4H-SiC (P63mc), Sc on Si's site next to a vacancy of C, 4H polytype, charge 0, spin 1/2, on the hexagonal site of C and the quasi-cubic site of Si, about Cs symmetry, nucleus: C with 4 Si at 1.87 to 1.90 Å, 4.9 Å from the atom with the most spin, mean of 2 alike | PBEsol on HSE06 geometries | isotropic ¹³C hyperfine coupling a: 16.8 MHz | axial ¹³C hyperfine coupling b (A∥ = a + 2b): 2.78 MHz | net spin on the atom (in its Voronoi cell): 0.032 electrons
C (No. 227), Al–N defect pair (Al(C)–N(C)), charge +1, spin 1/2, about Cs symmetry, nucleus: C with 4 C at 1.52 to 1.55 Å, 2.36 Å from the atom with the most spin, mean of 2 alike, the lower in isotropic coupling's size of 2 such | DD-PBE0 on HSE06 geometries (remark: probably depends on the cell's size) | isotropic ¹³C hyperfine coupling a: 6.34 MHz | axial ¹³C hyperfine coupling b (A∥ = a + 2b): 3.12 MHz | net spin on the atom (in its Voronoi cell): 0.021 electrons